At the rev-vdW-DF2 level, the reaction Al(hfac)I2* → Al(hfac)I* + I* on Al/Cu-terminated η2-CuAl(001) (axes b < c < a) (hfac: hexafluoroacetylacetonate) shows a TS Al···I distance (bond cleavage) of 2.67 angstrom, an imaginary frequency of the transition state (magnitude, rigid slab) of 20 1/cm, a net atomic Bader charges summed over the adsorbate in the transition state of -1.89 e and a ΔZPE‡ (forward) of 0.00 eV. At the r²SCAN level, a Ga vacancy near the interface of SiO2 on GaN(1-100) (3.4 Å into the GaN from interface 2, at a site bonded to 4 N) (remark: one site in one model; a metastable level in HSE06; a broken-symmetry spin state; the same calculation in HSE06 missed its lab check) shows a thermodynamic charge transition level ε(+1/0) referenced to the GaN valence band maximum of 0.08 eV. According to r²SCAN+rVV10, Au_5 supported on the 0.5 ML (2×1) phase of O chemisorbed in the threefold hollows of Mo(110) (lowest form found, unreacted with the surface) (remark: this method missed its lab check; a larger cell may hold a lower, longer shape) has an E$_{b}$ = [n E$_{adatom}$/slab − E$_{cluster}$/slab − (n − 1) E$_{slab}$]/n of -0.04 eV, an energy to remove one atom from the cluster as an isolated adatom of -0.27 eV, an energy per atom relative to the bulk metal of 0.53 eV, an E$_{b}$/n relative to isolated gas-phase atoms (positive = bound) of 3.29 eV and a dissociation energy into adsorbed 3-atom and 2-atom clusters of -0.95 eV. At the PBEsol on HSE06 geometries level, In on Ge's site next to S on Ge's site in diamond-cubic Ge (Fd-3m) (at the measured lattice, charge 0, spin 1/2, about C3v symmetry, nucleus: Ge with 4 Ge at 2.45 to 2.46 Å, 9.8 Å from the atom with the most spin, mean of 3 alike) (remark: the cell is far too small for this state; sensitive to the k-mesh; rough, as it's sensitive to the k-mesh; the isotropic part lacks core polarization) shows a ⁷³Ge isotropic HF parameter a of -8.60 MHz and an anisotropic ⁷³Ge hyperfine coupling constant b (A∥ = a + 2b) of -0.11 MHz. At the CCSD(T)//ωB97X-D3(BJ) level, the reaction of SiHCl(CH$_{3}$)$_{2}$ with H$_{2}$ to form SiH$_{2}$ClCH$_{3}$ and CH$_{4}$ in the gas phase (remark: the same calculation in ωB97M-V missed its lab check on activation energies) shows an enthalpy of the singlet transition state relative to the separated reactants at 298 K of 289.1 kJ/mol. At the r²SCAN level, Mg on C's site next to Si on C's site in C (Fd-3m) (charge 0) (remark: such values missed their lab check; one k-point can split like atoms by about 0.3 eV) shows a ΔE$_{B}$(C 1s) relative to the perfect crystal (initial state, mean of 3 atoms 1.7 Å from the defect centre) of -1.33 eV, an initial-state C 1s core-level binding-energy shift relative to the perfect crystal, averaged over 3 atoms 2.6 Å from the defect center (3rd highest value among 3 site types at that distance) of -1.55 eV, a mean initial-state C 1s binding energy shift from the pristine crystal for 2 atoms at 2.6 Å from the defect centre, 2nd highest in value of 3 inequivalent sets there of -0.20 eV, an average C 1s BE shift vs. the defect-free crystal in the initial-state approximation (3 atoms 2.6 Å from the defect centre, highest-valued of 3 groups at this distance) of 0.95 eV and a ΔE$_{B}$(C 1s) relative to the perfect crystal (initial state, mean of 3 atoms 3.0 Å from the defect centre) of 0.90 eV. At the PBEsol ΔSCF on r²SCAN+rVV10 geometries level, an In atom (in C2H6In; bonded to 2 C, and to 2 F of the surface) of reacted InMe3 (split into C2H6In (on Al and F) and CH3 (on Al)) on AlN(0001) with 3/4 ML of F (1 ML = one per top-layer Al atom) (coverage 1.00 per nm²) (remark: not checked against measurements; the slab has an unscreened polarization field; other products may be lower) shows an In 3d5/2 binding energy shift relative to In bonded to 3 C in gas-phase trimethylindium of 1.28 eV. According to r²SCAN+rVV10//rev-vdW-DF2, the reaction CHC* → C2* + H* on Al/Ru-terminated RuAl(110) (remark: not checked against measurements; the slab's lower magnetic state isn't used) has a reaction energy at infinite separation of the adsorbed species of 0.21 eV. According to RPBE on rescaled r²SCAN geometries, an extra S atom in amorphous MoN (in one cell, at the highest saddle of the easiest endless path, with nearby atoms N 1.64, Mo 2.30, Mo 2.42, Mo 2.44, Mo 2.71, Mo 2.72 Å away, without zero-point energy) (remark: not checked against measurements; an unconverged hop may be higher; for H in metallic glasses such barriers are mostly above the measured ones; a learned potential made the glass) has an activation energy of permeability (per atom, from triplet-state S$_{2}$ gas) of 3.04 eV. According to r²SCAN, the complex formed by aluminum substituting for silicon and carbon substituting for nitrogen in Si$_{2}$N$_{2}$O (Cmc2$_{1}$) (charge 0, C1 symmetry, local vibrational mode: the only one, in a phonon gap) (remark: its lab check passed, but had no case like this) has a ν$_{harm}$ of 848 1/cm and a harmonic frequency with ¹³C substituted for ¹²C at the defect C atom of 825 1/cm. At the DD-PBE0 on HSE06 geometries level, the complex formed by sodium substituting for magnesium and sodium substituting for magnesium in MgO (charge 0, spin 1, about D2h symmetry, nucleus: Mg with 6 O at 2.07 to 2.19 Å, 2.19 Å from the atom with the most spin, mean of 4 alike) (remark: HSE06, which gave the structure, may spread the hole too far) shows a ²⁵Mg NQCC of 4.51 MHz and an atomic spin population (Voronoi partitioning) of -0.005 electrons. According to binary-encounter-Bethe (BEB) theory on G0W0 levels//ωB97X-D3(BJ), gaseous SiH(OEt) (name: ethoxohydridosilicon) (remark: not checked against measurements) has a total ionisation cross section σ$_{ion}$ for 10 eV electrons of 0.237 Å², a total ionisation cross section σ$_{ion}$ for 12 eV electrons of 0.768 Å², a total ionisation cross section σ$_{ion}$ for 15 eV electrons of 1.96 Å², a total ionisation cross section σ$_{ion}$ for 20 eV electrons of 4.53 Å², a total ionisation cross section σ$_{ion}$ for 30 eV electrons of 8.12 Å² and a total ionisation cross section σ$_{ion}$ for 50 eV electrons of 10.9 Å². According to HSE06, vanadium substituting for hafnium in HfSiO$_{4}$ (I4$_{1}$/amd) (charge -1, spin 1, about Cs symmetry, nucleus: Hf with 8 O at 2.10 to 2.29 Å, 3.52 Å from the atom with the most spin) has an atomic spin population (Voronoi partitioning) of 0.002 electrons and a d-orbital spin population in the atom's PAW sphere of 0.002 electrons. At the HISS level, H interstitial in amorphous In-Al-Zn-O (In:Al:Zn = 3:1:2) (154-atom sample no. 1, Fermi level at the conduction band minimum, against ½H2) (remark: a learned potential made the glass; not checked against measurements; includes a lasting rearrangement of the glass) shows an E$_{form}$ at the most stable site (OH beside 2 trapped e⁻, q = -1) of -0.35 eV. According to RPBE on rescaled r²SCAN geometries, interstitial O in HfB2 (P6/mmm) (most stable site, O next to 1 B, O taken from O2 gas) (remark: not checked against measurements) has an energy of solution ΔE$_{sol}$ (ZPE not included) of 2.28 eV and a ΔE$_{sol}$ (with r2SCAN ZPE correction) of 2.37 eV. At the r²SCAN with half a core hole level, an O atom (neighbours Ga at 1.85 Å (which has 4 O), Zn at 1.98 Å (5 O), In at 2.07 Å (4 O)) in amorphous phase of In-Ga-Zn-O with 2:3:1 cation stoichiometry (defect-free, quenched sample 2, 1 eV broadening, energy scale calibrated to ZnO's measured peak) (remark: not checked against measurements; a learned potential made the glass) shows an O K-edge absorption cross section at the 1st of 3 peaks of 1.34 Mb, an O K-edge XAS intensity at the top of peak 2 of 3 (as a cross section) of 1.15 Mb and a peak absorption cross section σ$_{peak}$ at the oxygen K edge (3rd peak out of 3) of 0.55 Mb.